crystal	symmetry	case	functional	remark	result
cubic Cu3AsO4	P-43m, No. 215	(331) surface plane, O termination above O, 2 Cu (out of Cu3As) and O	DFT-r2SCAN	-	work function 5.53 eV
YAu2GaAl	P4/nmm	(001) surface, ending in half a plane of Au over Ga	DFT-r2SCAN	-	tensile surface stress averaged over directions 1.2 N/m
monoclinic Li2SeO4·H2O	P2_1, No. 4	(001) surface plane, H termination above O	DFT-r2SCAN	-	surface energy 0.30 J/m2
rhombohedral Ga3O3(PO4)	R3m, No. 160	samarium replacing gallium	r2SCAN with HSE06 band edges	further charges may be stable	zero phonon line (electron capture at charge +1) 3.96 eV; relaxation energy (electron capture at charge +1) 1.79 eV; mean phonon energy (electron capture at charge +1) 75 meV; classical barrier to nonradiative capture (electron capture at charge +1) 0.66 eV; emission peak if radiative (electron capture at charge +1) 2.17 eV; emission width at 300 K (electron capture at charge +1) 0.91 eV
trigonal Ba5V5O14	P-3m1, No. 164	(01-11) surface plane, Ba termination above Ba and O, from the bulk band edges	DFT-r2SCAN	-	ionization energy 2.03 eV
rhombohedral Ba3(AsO4)2	R-3m, No. 166	hydrogen interstitial	DD-RSH-CAM	-	transition level above valence band (+1/-1) 5.89 eV; transition level below conduction band (+1/-1) 2.43 eV
hexagonal La2O3	P-3m1	Ge on La's site next to Ge on La's site	DFT-HSE06	-	metastable transition level above valence band (+2/+1) 3.56 eV; metastable transition level below conduction band (+2/+1) 1.75 eV; metastable transition level above valence band (+1/0) 2.40 eV; metastable transition level below conduction band (+1/0) 2.91 eV; metastable transition level above valence band (0/-1) 4.44 eV; metastable transition level below conduction band (0/-1) 0.87 eV
cubic ScF3	-	oxygen replacing fluorine	r2SCAN with HSE06 band edges	-	emission width at 300 K (electron capture at charge 0) 0.89 eV
monoclinic CaSi2O5	-	(110) surface plane, O termination above CaSi, from the bulk band edges	DFT-HSE06	-	electron affinity 1.77 eV
orthorhombic La4SiO8	Pnma, No. 62	fluorine replacing oxygen, site 8d at 0.0 0.51 0.26, in the growth that favours it most	r2SCAN with HSE06 band edges	-	formation energy with Fermi level in mid gap -0.75 eV
trigonal LiNbO3	-	cobalt replacing lithium, in the growth that favours it most	r2SCAN with HSE06 band edges	further charges may be stable	formation energy with Fermi level at valence band top (charge +4) -8.43 eV; formation energy with Fermi level at valence band top (charge +3) -7.47 eV; formation energy with Fermi level at valence band top (charge +2) -5.99 eV; formation energy with Fermi level at valence band top (charge +1) -3.28 eV; formation energy with Fermi level at valence band top (charge 0) 0.58 eV
AgCd2GaS4	I-42m	Li on Cd's site	r2SCAN with HSE06 band edges	further charges may be stable	unpaired electrons (charge 0) 1; unpaired electrons (charge -1) 0.00
tetragonal SrRu2Zn2B	P4/mmm, No. 123	(001) surface plane, Zn termination above Ru2B	DFT-r2SCAN	-	work function 4.04 eV
Co2HfAl	Fm-3m	(100) surface, ending in 2 Co over HfAl	DFT-r2SCAN	-	work function 4.31 eV
monoclinic Bi4V2O11	Cm, No. 8	-	DFT-r2SCAN	-	volume 14.2 Å³/atom
monoclinic CuTi2O2(PO4)2	P2_1/c, No. 14	(001) surface plane, Ti termination above O	DFT-r2SCAN	-	outer atoms move out from slab middle (Ti) -0.23 Å
tetragonal Mg2CdZnSe4	I-42m, No. 121	aluminum replacing zinc, in the growth that favours it most	r2SCAN+rVV10 with HSE06 band edges	-	formation energy with Fermi level in mid gap -0.48 eV
C10H18Cu2N4O10	P-1	(01-1) surface, ending in H (out of H2O2) over O (out of NHO), H, half a plane of H, H, N, NH (out of NHO), Cu, HO2 (out of H2O2) and H, from the bulk band edges	r2SCAN+rVV10	-	electron affinity 3.33 eV
rhombohedral ordered CdTe0.25Se0.75	R3m, No. 160	interstitial tellurium	DFT-HSE06	-	transition level above valence band (+2/0) 0.07 eV; transition level below conduction band (+2/0) 0.85 eV
cubic Ba2Ir3O9	I23, No. 197	Al at infinite dilution	DFT-r2SCAN	it replaces Ir	heat of solution at saturation 1.27 eV; change of volume -4.0 Å³ per solute atom
cuprite Cu2O	-	sodium replacing copper adjacent to zinc replacing copper	DFT-HSE06	-	transition level above valence band (+1/0) 1.38 eV; transition level below conduction band (+1/0) 0.65 eV; transition level above valence band (0/-1) 1.81 eV; transition level below conduction band (0/-1) 0.22 eV
HfZrO4	Pc	La on Zr's site next to Y on Hf's site, an ordered alloy	DFT-r2SCAN	-	metastable transition level above valence band (0/-1) 0.31 eV; metastable transition level above valence band (-1/-2) 0.24 eV
zinc-blende ZnS	F-43m	Al on Zn's site next to a vacancy of Zn	DFT-r2SCAN	-	lowest energy found relative to the nearest pair (charge -1, 5.39 Å apart) 0.29 eV
orthorhombic PdP2O6	Pmna, No. 53	(210) surface plane, a half-occupied layer of O termination above PO	DFT-r2SCAN	-	outer atoms move out from slab middle (O) -0.05 Å
monoclinic Y2MgVO6	P2_1/c, No. 14	(001) surface plane, 0.5 O (out of 2 O) termination above Y2O2, 2 O, MgV, 2 O, Y2O2, 2 O and MgV, from the bulk band edges	r2SCAN+U	-	ionization energy 4.86 eV
stannite Cu2HgSiTe4	-	neutral tellurium vacancy, Te-rich	r2SCAN+rVV10	ends as Hg on Te's site beside a vacancy of Hg	unrelaxed formation energy 3.27 eV; change of net moment 0.0 μB
Pb2B2O5	P1	self-trapped hole	DFT-r2SCAN	-	trapping energy 0.64 eV; level above valence band 1.63 eV; distortion energy 0.99 eV
Au3ScO6	P-1	O vacancy, site 2i at 0.32 0.65 0.67	r2SCAN with HSE06 band edges	further charges may be stable	unpaired electrons (charge 0) 0.00; unpaired electrons (charge -1) 1
monoclinic CrZrSe4	P2/m, No. 10	-	r2SCAN+rVV10	-	layer thickness between outermost nuclei 3.23 Å; layer spacing in the crystal 5.96 Å; shortest contact between layers 3.50 Å
ZnSiAs1.25P0.75	I-42d	random alloy	DFT-HSE06	-	calculated band gap 1.76 eV
SrGaGe	P63/mmc	Ga and Ge on each other's sites, charge: 0	DFT-r2SCAN	-	energy to exchange two nearby atoms 0.22 eV
rutile SnO2	-	niobium replacing tin adjacent to zinc replacing tin	PBE0	-	binding energy (positive if they attract) (Nb_Sn(+1) + Zn_Sn(0) → Nb_Sn–Zn_Sn(+1)) 0.57 eV; binding energy (positive if they attract) (Nb_Sn(+1) + Zn_Sn(-1) → Nb_Sn–Zn_Sn(0)) 1.13 eV; binding energy (positive if they attract) (Nb_Sn(+1) + Zn_Sn(-2) → Nb_Sn–Zn_Sn(-1)) 1.48 eV